First-principles data

compound	symmetry	case	theory	remark	result
RuH2(PF3)2/RuAl(100) (Al-terminated, Al precoverage 7.4 nm⁻²)	-	1.07 nm² of surface per periodic cell	optB88-vdW//rev-vdW-DF2	the same calculation in rev-vdW-DF2 missed its lab check on clean surfaces; an adsorbed state may be short-lived	ΔE_ads relative to the clean surface (positive = weaker adsorption) 0.48 eV
W2 cluster adsorbed on clean GaN(10-10)	-	most stable isomer lying flat on the surface	r²SCAN+rVV10	-	closest W···W contact within the cluster 2.26 Å; minimum distance to surface N atoms 1.99 Å; cluster charge by Bader (QTAIM) partitioning 0.89 e; ms of the cluster (Hirshfeld, net) 0.0 Bohr magnetons; cluster–substrate binding energy excluding the relaxation of the detached cluster (positive = bound) 6.33 eV
diamond cubic Si	Fd-3m	C on Si's site next to N on Si's site, charge 0, spin 1/2, about C3v symmetry, nucleus: Si with 4 Si at 2.35 to 2.36 Å, 4.03 Å from the atom with the most spin, mean of 3 alike	PBEsol on HSE06 geometries	sensitive to the k-mesh; the isotropic part lacks core polarization	isotropic hyperfine constant a(²⁹Si) 1.98 MHz; ²⁹Si anisotropic hyperfine parameter b (with A∥ = a + 2b) -0.87 MHz
ZB indium monophosphide	-	P interstitial (P(i)), charge 0, spin 1/2, about Cs symmetry, nucleus: P with 4 In at 2.52 to 2.56 Å, 4.16 Å from the atom with the most spin, mean of 2 alike	HSE	-	local spin population from Voronoi analysis 0.011 electrons; PAW-sphere s spin population of the atom 0.001 electrons; Np↑ − Np↓ in the atom's PAW sphere 0.005 electrons
single oxygen atom adsorbed on the clean α-MoO3(010) surface	-	coverage of 0.77 nm⁻²	RPBE-D3//r²SCAN+rVV10	not checked against measurements	E_ads (negative for stable adsorption) -1.91 eV; adsorption energy per half O2 molecule consumed, free O2 as reference 0.99 eV
ZnInGaO4 (IGZO)	R3m	Ga-site Mn (Mn(Ga)), Δμi = 0 for all elements, relative to the elemental phases	rev-vdW-DF2 with HSE06 band edges	not checked against measurements	formation energy with the Fermi level at midgap 0.38 eV; energetically most favorable charge state, Fermi level halfway between VBM and CBM 0.00 e
(11-20)-oriented 180° domain wall in BN with the wurtzite structure	-	armchair inversion domain boundary, +2% biaxial strain perpendicular to the c axis	r²SCAN+rVV10	this method missed its lab check	wall-normal expansion 3 pm
an isolated pair of neutral B and Ge atoms	-	lowest electronic state found, classical scattering by the repulsive part of the potential, by centre-of-mass energy	scalar-relativistic PBE0	not checked against measurements	σm at 100 eV 2.07 Å²; σm at 300 eV 1.11 Å²; σm at 1000 eV 0.502 Å²; σm at 3000 eV 0.199 Å²
aqueous half-reaction [TiO(OH)3]⁻ + H2O + H⁺ + e⁻ ⇌ [Ti(OH)4(H2O)]⁻	-	-	LC-ωPBE-D3(BJ)/SMD//B3LYP-D4 with no outer waters	the same calculation in ωB97M-V/SMD missed its lab check; the method's mean absolute error on like measurements is 0.44 V	standard half-cell reduction potential versus SHE -0.77 V
Al3Li	Pm-3m	Li interstitial (Li(i)), Li-Li dumbbell on the Li site, approximately along ⟨001⟩	RPBE + dilute-defect thermodynamics with r²SCAN vibrations	not checked against measurements	log10 ceq (per lattice site) at 400 °C, stoichiometric composition -13.1; log10 of the equilibrium defect concentration per lattice site at 400 °C with 0.2 at.% excess Al -13.2; log10 of the equilibrium defect concentration per lattice site at 400 °C with 0.2 at.% excess Li -13.1
La in place of Zn at the 180° domain wall on (21-30) in wurtzite ZnO	-	an IDB* with a kink every 2½ cells, whose step moves those kinks, charge +1, one defect per 89 Å² of wall	LDA on r²SCAN+rVV10 geometries	not checked against measurements; uncorrected for its images' field, which can attract the wall	E_bind (defect–wall, positive when attractive) 0.121 eV; absolute energy difference between the two domains 0.000 eV
hydroxylated (-111) surface of monoclinic HfO2 with 2.3 terminal and 2.3 bridging OH groups per nm²	-	surface Hf atom (bonded to 6 O, and to O of the adsorbate; 1.8 Å below the adsorbate-free surface's top heavy atom) beside intact adsorbed EtOH, surface coverage 0.76 nm⁻²	PBEsol ΔSCF on r²SCAN+rVV10 geometries	its lab check passed, but had no case like this; its calibration, in a metal, may not carry over; less sure for a transition metal in a compound	BE(Hf 4f7/2) relative to E_vac of the surface prior to adsorption (single-line experimental calibration) 21.12 eV